Q: What does vdW-DF3-opt2 give for the Ta-W-Al compound Ta2WAl in P4/mmm, No. 123?
A: The calculated band gap E_g is 0.00 eV.